Calculated properties

## CaFePN in P4/nmm, Na substituting for Ca, 1 in 8
r2SCAN meta-GGA results
average DOS within approximately ±0.4 eV of the Fermi level: 0.307 states/eV per atom